First-principles data

According to r²SCAN, one additional N atom incorporated in an amorphous Mo₂C matrix (ensemble average over cells, no zero-point contribution) (remark: not checked against measurements; a saddle's energy may be too low, if the glass itself settled; a most stable site has a host atom moved to another place, and a lower one may have been missed; a cell of the glass isn't fully settled; the settled glass's own saddles weren't calculated, which makes the barrier unsure; for H in metallic glasses such barriers are mostly above the measured ones; a learned potential made the glass) has an Ea for diffusion of 2.44 eV.
At the r²SCAN level, Be on Ga's site next to Si on Ga's site in wurtzite GaN (space group P63mc) (charge 0, Cs symmetry, local vibrational mode: the highest of 9, mainly a stretch of N-Si) shows a harmonic wavenumber of 810 cm-1, a harmonic vibrational frequency with silicon-30 substituted for the defect's silicon-28 atom of 803 cm-1 and a harmonic vibrational frequency with one ¹⁴N atom 1.76 Å from the defect's Si replaced by ¹⁵N of 795 cm-1.
According to r2SCAN+rVV10, a 6-atom rhenium nucleus on the surface of monolayer MoS₂ (prior to any reaction with the substrate) (remark: this method missed its lab check) has an energy of the heaped or upright form relative to the flat-lying form of -2.88 eV.
According to ωB97M-V/SMD//B3LYP-D4, the aqueous cleavage of the Si-N bond of SiF3-N(SiH3)2 (a cluster model of silicon nitride) by acetic acid (3 further explicit waters, etchant at 1 mol/L, associative path) (remark: this method missed its lab check; the change with temperature is unreliable; another of the molecules may react from a side branch more easily; ωB97M-V's Si-N barriers are far below those from measured etch rates) has an activation free energy at 80 °C (largest rise from the reactants or any earlier minimum) of 59.3 kJ/mol and a log10 of the reaction rate per bond in 1/s from the Eyring equation at 80 °C with 1 M etchant of 4.1.
According to r²SCAN, an O atom (bonded to 3 In; 3.49 Å from the defect) at an O vacancy (charge 0; the missing O was bonded to 4 In; nearest metals In at 1.5 Å, In at 1.9 Å, In at 2.4 Å, In at 2.6 Å and In at 3.7 Å) in amorphous oxide with a metal composition of In:Ga:Zn = 10:1:1 (remark: such values missed their lab check; a learned potential made the glass; includes a lasting rearrangement of the glass) has an oxygen-17 quadrupolar coupling C_Q of 5.27 MHz and an asymmetry parameter of the nuclear quadrupole interaction of 0.44.
According to B2GP-PLYP-D3(BJ)//ωB97X-D3(BJ), the gas-phase ion-pair formation e⁻ + Cu(MeCp)2 → Cu(MeCp)⁺ + MeCp⁻ + e⁻ (remark: not checked against measurements) has a 0 K thermochemical threshold energy of 7.34 eV.
At the r²SCAN level, interstitial H near the interface of Hf0.5Zr0.5O2/SiO2 on Si(001) (1.3 Å into the amorphous SiO2 from interface 1, the upper (001) face of Si against SiO2, bonded to 1 Si at charge +1, bonded to 1 Si at charge -1) (remark: one site in one model; shallow levels aren't counted; its rebonding leaves an atom further out short of a bond; its depth differs with its charge) shows an equilibrium trap charge state with EF at Ev of Si of 1 e and a stable charge state at the Si CBM of -1 e.
At the r2SCAN on HSE06 geometries level, the Agᵢ defect in β-Si₃N₄ (space group No. 176) (charge 0, spin 1/2, about C3h symmetry, nucleus: N with 3 Si at 1.73 to 1.74 Å, 5.23 Å from the atom with the most spin, mean of 3 alike) shows an e²Qq/h (¹⁴N) of -2.31 MHz and an integrated spin magnetization in the atom's Voronoi volume of 0.002 electrons.
According to r2SCAN-D4/SMD//B3LYP-D4 with no outer waters, the aqueous conversion of [Pb(C2H7NO)(OH)]⁺ (distorted trigonal pyramidal, singlet, ligand bound by 1 alcohol OH and 1 amine N, protonated at coordinated alcohol O) to [Pb(C2H7NO)(OH)(H2O)]⁺ (trigonal pyramidal, singlet, ligand bound by 1 amine N, protonated at alcohol O) (balanced by liquid water; ligand, in any protonation state: ethanolamine) (remark: not checked against measurements) has a standard ΔG at 25 °C of -0.3 kJ/mol.
At the r2SCAN ΔSCF on r2SCAN+rVV10 geometries level, a C atom (in C6H15O3Si; bonded to 2 H, O and C; C-O 1.45 Å, C-C 1.51 Å; one of 2 alike) of reacted Si(OEt)4 (split into C6H15O3Si (on Hf and O) and C2H5O (on Hf)) on clean (001) face of HfO₂ in the monoclinic phase (surface concentration Γ = 0.95 nm⁻²) (remark: not checked against measurements; the surface is metastable, as it has a lower form; other products may be lower) shows a C 1s BE shift vs. the C bonded to C, O and 2 H in tetraethoxysilane vapour of 0.69 eV, an initial-state part of the C 1s shift (relative to C bonded to 2 H, O and C in gaseous Si(OEt)4) of 1.71 eV and a final-state (screening) part of the C 1s shift (relative to C bonded to 2 H, O and C in gaseous Si(OEt)4) of -1.02 eV.
At the r2SCAN ΔSCF on r2SCAN+rVV10 geometries level, a Hf atom (bonded to 4 N, and to 2 Pd of the surface) of intact adsorbed Hf(NMe2)4 on bare Pd(111) (coverage 0.95 per nm²) (remark: its lab check passed, but had no case like this; its calibration, in a metal, may not carry over; less sure for a transition metal in a compound) shows a Hf 4f7/2 binding energy (referenced to the Fermi level, calibrated to one measured line) of 15.17 eV.
At the r2SCAN+rVV10 level, polar orthorhombic (Pca21) ZrO2 ((011) film at -2% biaxial strain, uniform polarization reversal with oxygen crossing the cation planes, through Pbcm) shows a volume per cation at the transition state of 32.53 Å3 and a calculated band gap (at the transition state) of 4.6 eV.
At the HSE06 + transition-state theory with r2SCAN prefactors level, hydrogen interstitial (H_i) in amorphous Sn-Zn oxide with Sn:Zn = 1:2 (independent structural model 5 with 154 atoms) (remark: a learned potential made the glass; the activation energy is too high, to judge by measurements on In-Ga-Zn oxides) shows an Ea from an Arrhenius fit of the defect diffusivity over 100–400 °C, charge state +1 of 1.05 eV and an Arrhenius pre-exponential of the diffusivity as log10(D0 in cm²/s), q = +1, T = 100–400 °C of -1.4.
At the r2SCAN+rVV10 level, the etch step (*Si)2(*SiH)SiBr + HBr(g) → (*Si)(*SiH)SiBr2 + *SiH (HBr breaking the Si-Si back bond) on silicon (100) surface in the 2×1 reconstruction with one hydrogen atom at each end of every dimer (lateral cell size: 1.18 nm²) (remark: its k-points omit Γ, so the gap may be too wide) shows a calculated HOMO–LUMO gap of the thin slab before the step, including surface states of 1.67 eV and a calculated electronic band gap of the thin slab model at the end of the step, including surface states, with any evolved gas removed of 1.76 eV.
At the HSE06 level, O_i near the Al₂O₃/GaN(0001) interface (2.9 Angstrom into the amorphous Al₂O₃ layer from interface 2, the N-face (000-1) GaN/Al₂O₃ interface, 0 state bonded to 2 Al + 1 O, -2 state bonded to 4 Al) (remark: one site in one model; a metastable level; its depth differs with its charge; this method missed its lab check; includes rebonding) shows a mass-weighted structural difference between the equilibrium geometries in charge states 0 and -1 of 15.9 amu^½ Å.
According to HSE06 on r2SCAN+rVV10 geometries, m-phase ZrO₂ (P21/c) containing magnesium at 3.12% and tantalum at 6.25% of all cations (fully relaxed Zr₂₉Ta₂MgO₆₄ supercell, one special quasi-random structure) (remark: not checked against measurements) has a total energy relative to the ferroelectric orthorhombic phase (Pca21) of -60.8 meV per formula unit.
At the dielectric-dependent r2SCAN hybrid on r2SCAN geometries level, Si on In's site at the perfect screw dislocation in InP (space group No. 216) (Burgers vector 1/2⟨110⟩, line along ⟨110⟩, core structure: glide set, reconstructed with a double period, one defect per 16.7 Å of line) (remark: the same calculation in r2SCAN missed its lab check in Si) shows an Eb to the dislocation (q = +1, Eb > 0 attractive) of 0.22 eV.
According to rev-vdW-DF2, the band of the Si-O stretch of O bonded to Mg and Si (the higher in wavenumber of 2 such; one mode per cell) at the reacting site before the step Mg-O-H* + Hf(NMe2)4 → Mg-O-Hf(NMe2)3* + HNMe2 (earlier: MgCp2 binds at O-H and loses Cp as CpH, then H2O replaces the grafted group's Cp with OH, releasing CpH) on α-cristobalite SiO2(101) with 4.9 single silanols per nm² (1.6 nm² cell) (remark: not checked against measurements; other bonds also changed, which the equation doesn't show) has an out-of-plane IR intensity per cell of 210 km/mol.
At the ωB97M-V/C-PCM//B3LYP-D4 level, Ge cluster model GeH(GeH₃)₂-GeH₃ undergoing Ge-Ge oxidation by ClO⁻ in water (extra explicit H2O: 3, etchant: 1 mol/L, mechanism: one-step oxidation) (remark: this method missed its lab check; only the oxidant's O transfer was searched, and its Cl transfer may be much faster; ωB97M-V's barriers for Ge and SiGe are far above those from measured etch rates) shows an activation free energy at 25 °C (largest rise from the reactants or any earlier minimum) of 117.7 kJ/mol and a log10 of the reaction rate per bond in 1/s from the Eyring equation at 25 °C with 1 M etchant of -7.8.
At the PBEsol level, In on Ag's site at the 1/2⟨110⟩ edge dislocation in Ag (space group No. 225) (slip vector 1/2⟨110⟩ on (111), line sense along ⟨112⟩, one defect per 9.9 Å of dislocation length) (remark: the same calculation in r2SCAN missed its lab check) shows a defect–dislocation binding energy, positive for attraction of 0.11 eV.
According to r2SCAN on PBEsol geometries, randomly placed interstitial O atoms in TiSi₂ (space group No. 63) (12.1 per 100 lattice sites, begun on the site that a later DFT search found) has a N(EF) of 0.33 states/(eV atom).
According to transition-state theory on rev-vdW-DF2//r2SCAN+rVV10, the reaction H2Se(g) → SeH* + H* (dissociative adsorption; SeH goes to the Al atom and H to the As atom) at two bonded surface atoms (bare Al and bare As) on clean AlAs(110) slab (computational cell spanning 1.36 nm^2) (remark: r2SCAN+rVV10 missed its lab check on barriers) has a log10(r/s⁻¹) per free site from the gas at 1 Torr and 400 °C of 4.4, a log10(r/s⁻¹) per free site from the gas at 1 Torr and 550 °C of 4.1, a log10(r/s⁻¹) per free site from the gas at 1 Torr and 700 °C of 3.9, a decadic logarithm of the unimolecular rate constant (s⁻¹) for reaction of the adsorbed complex at 400 °C of 8.1, a decadic logarithm of the unimolecular rate constant (s⁻¹) for reaction of the adsorbed complex at 550 °C of 9.0 and a decadic logarithm of the unimolecular rate constant (s⁻¹) for reaction of the adsorbed complex at 700 °C of 9.7.
At the HSE06 ΔSCF level, an O atom (bonded to 3 Al at 1.82 to 1.97 Å; 3.2 Å from the defect's centre; 2.3 Å into the amorphous Al2O3 from the interface) at an O vacancy with added Cl (charge +1; 2.1 Å into the amorphous Al2O3 from the interface) in a stack of a-Al₂O₃/bixbyite In₂O₃(001) (remark: atoms' shifts narrowly missed their lab check; one small model of the interface; includes a wider rearrangement of the stack; includes this model's interface dipole) shows a core-level O 1s binding-energy shift (relative to the mean line inside the bixbyite In2O3 without the defect) of 1.05 eV.
At the r²SCAN level, Si-site-doped SiGe (F-43m) with 3.7×10²⁰ Tl atoms per cm³ (1.56% of that sublattice) (ordered alloy, periodically repeated neutral dopants, lattice constants fixed at the undoped r2SCAN values, no SOC) (remark: the same calculation in HSE06 missed its lab check) shows an optical m* for p-type carriers of 0.330 m_e and a bare free-carrier plasmon energy of 1.24 eV.